Computed values

Calculations on VNi3 [P63/mmc] with r2SCAN-L yield a DOS near E<sub>F</sub> (about ±0.2 eV) of 0.860 states/eV per atom.
With DFT-PBEsol, we obtain for Cu<sub>2</sub>Ge<sub>3</sub>O<sub>8</sub> [C2/m, No. 12] (remark: not the ground state) a K<sub>0</sub> of 151 GPa.
Calculations on Y<sub>2</sub>CoZn [P4/mmm, No. 123] with hybrid DFT (HSE06) yield a calculated energy band gap of 0.00 eV.
Calculations on a neutral Al<sub>i</sub> center in GaAlS<sub>3</sub> [R32, No. 155] (70 atoms per supercell, pure elements as reference) with PET-OMat-S (machine-learned potential) yield an E<sub>f</sub> of -0.11 eV.
With DFT-PBEsol, we obtain for a (100)-oriented surface of RbNa<sub>4</sub>I<sub>5</sub> [C2/m, No. 12] (thickness t = 13.4 Å) an electron affinity (EA) of 2.63 eV.
With PET-OMat-S (machine-learned potential), we obtain for Mg<sub>2</sub>Cd<sub>2</sub>AsSe<sub>2</sub>I [P1, No. 1] an atomic volume of 30.9 Å³/atom.
Calculations on a (001)-oriented surface of Sc<sub>2</sub>Ti<sub>2</sub>Sn<sub>2</sub>N [I4/mmm, No. 139] (thickness t = 22.1 Å) with DFT (LDA) yield a DOS near E<sub>F</sub> (about ±0.2 eV) of 0.762 states/eV per atom.
With DFT (r2SCAN), we obtain for a Nb<sub>Y</sub> center in perovskite YScO<sub>3</sub> (25% Nb substitution) (remark: doubtful: two programs disagree under PBEsol) a maximum local spin moment of 1.133 μ_B.
With DFT-PBEsol, we obtain for Mn<sub>2</sub>Co<sub>3</sub>Ge [P-3m1, No. 164] a DOS near E<sub>F</sub> (about ±0.4 eV) of 0.516 states/eV per atom, a DOS spin polarization near E<sub>F</sub> of 78.57 %, a VRH shear modulus G of 108.1 GPa, a Hill-averaged Young's modulus of 279.9 GPa, an elastic tensor component C<sub>11</sub> of 399.8 GPa and an elastic tensor component C<sub>12</sub> of 157.2 GPa.
Calculations on a (110)-oriented surface of Ca<sub>4</sub>Mg [P-42<sub>1</sub>c, No. 114] (thickness t = 5.0 Å) with DFT (r2SCAN) yield an electron work function of 2.65 eV.
With AM05, we obtain for a neutral Sb vacancy (next to 4 Ga) in InGa4AlSb6 [P2] (24-atom cell) a calculated energy separation between the highest filled and lowest empty states of 0.000 eV.
With r2SCAN+SOC, we obtain for ScIr<sub>2</sub>In [Fm-3m, No. 225] (remark: doubtful: the average over energy may be far from the value at the Fermi level itself, and can even change the other way) a DOS near E<sub>F</sub> (about ±0.4 eV) of 0.295 states/eV per atom.
Calculations on the (100) surface of SrMgHfPt2 [I-4m2] (4.3 Å film) with hybrid DFT (HSE06) (remark: doubtful) yield a DOS near E<sub>F</sub> (about ±0.2 eV) of 0.749 states/eV per atom.
Calculations on BaBePH [P3m1, No. 156] with DFT-PBEsol yield an atomic volume of 16.8 Å³/atom.
With DFT (r2SCAN), we obtain for Al substituting for In (site 3 of 3) in Sc3In3Ga2N8 [Pm] (1 in 6) a substitution energy E<sub>sub</sub> of -2.81 eV.
With DFT (r2SCAN), we obtain for a (110)-oriented surface of TiFe<sub>3</sub>Al<sub>2</sub> [P4/mmm, No. 123] (thickness t = 12.2 Å) (remark: doubtful: it includes the strain energy of another functional's geometry) a surface formation energy of 2.00 J/m2.
With DFT-PBEsol, we obtain for a (001)-oriented surface of InTaO<sub>4</sub> [C2/m, No. 12] (thickness t = 13.2 Å) an ionisation energy of 8.30 eV.
With DFT (LDA), we obtain for a neutral Ni vacancy in PtPd4Ni4 [I4/mmm] (27-atom cell) a DOS near E<sub>F</sub> (about ±0.4 eV) of 1.594 states/eV per atom, a DOS spin polarization near E<sub>F</sub> of -45.21 %, a net μ<sub>spin</sub> per cell of 12.6 μ_B and a maximum local spin moment of 0.811 μ_B.
Calculations on V substituting for Cr (site 2 of 2) in TiCrN2 [P-3m1] (1 in 12) with DFT (r2SCAN) (remark: not the ground state; doubtful) yield a substitution energy E<sub>sub</sub> of -1.43 eV.
With r2SCAN+rVV10, we obtain for Hf4TaSe10 [C2/m] a DOS near E<sub>F</sub> (about ±0.4 eV) of 0.262 states/eV per atom.
Calculations on PdAu<sub>12</sub>In<sub>6</sub> [R-3, No. 148] with optB86b-vdW yield a DOS near E<sub>F</sub> (about ±0.4 eV) of 0.300 states/eV per atom.
With DFT (r2SCAN), we obtain for MgRh<sub>3</sub>In<sub>2</sub> [P4/mmm, No. 123] a lattice parameter a of 3.180 Å and a c lattice constant of 9.451 Å.
With PET-OMAD-S (machine-learned potential), we obtain for a (110)-oriented surface of AgCu<sub>5</sub> [Amm2, No. 38] (thickness t = 6.7 Å) a surface formation energy of 1.64 J/m2.
Calculations on the (100) surface of Ti2Mo2N3 [I4/mmm] (6.3 Å film) with vdW-DF3-opt1 yield an electron work function of 3.68 eV.
Calculations on a (010) thin film of Y<sub>2</sub>IrGe (with a thickness of about 8 Å, orientation given in the ordered crystal's own axes) with rev-vdW-DF2 yield a DOS near E<sub>F</sub> (about ±0.2 eV) of 0.806 states/eV per atom.
With r2SCAN+rVV10, we obtain for the (110) surface of CoNiGe [Pmc21] (10.0 Å film) a DOS near E<sub>F</sub> (about ±0.2 eV) of 0.548 states/eV per atom, a DOS spin polarization near E<sub>F</sub> of -28.97 % and a maximum local spin moment of 1.842 μ_B.
Calculations on the (001) surface of Ti5Se4 [I4/m] (5.1 Å film) with DFT (LDA) yield a DOS near E<sub>F</sub> (about ±0.2 eV) of 0.951 states/eV per atom.
With revTPSS, we obtain for CaVB4 [P6/mmm] a DOS near E<sub>F</sub> (about ±0.4 eV) of 0.333 states/eV per atom.
With HSE12, we obtain for a (001)-oriented surface of GeSi<sub>3</sub> [Pmmn, No. 59] (hydrogen-terminated film, 5.5 Å thick) a calculated energy band gap of 3.04 eV.
With BLYP+D3, we obtain for Li2ZnGeS4 [Fmm2] (remark: doubtful: the result may have an error that comes from the set-up or the analysis) a conduction-band effective mass of 0.33 m_0.
With hybrid DFT (HSE06), we obtain for a Sn<sub>Sb</sub> center in Ca<sub>4</sub>InSb [P4/mmm, No. 123] (site fraction 1/4) a DOS near E<sub>F</sub> (about ±0.4 eV) of 0.358 states/eV per atom.
With rMS-RPBEl, we obtain for a Sc<sub>Mo</sub> center in TaWMo<sub>2</sub>Se<sub>8</sub> [Imm2, No. 44] (site fraction 1/4) (remark: doubtful: it includes the strain energy of another functional's geometry) a substitution energy E<sub>sub</sub> of 0.10 eV.